Computed values

According to r2SCAN+U, BaMgVF6 (P-31c) has an elastic constant (C11) of 98.8 GPa, an elastic constant (C12) of 58.4 GPa, an elastic constant (C13) of 51.1 GPa, an elastic constant (C33) of 81.3 GPa, an elastic constant (C44) of 32.8 GPa and an elastic constant (C15) of 12.1 GPa.

At the r²SCAN level, NaBiPd2F8 (I422) shows a hole mass (in the ab plane) of 17 m_e and a hole mass (along c) of 5.8 m_e.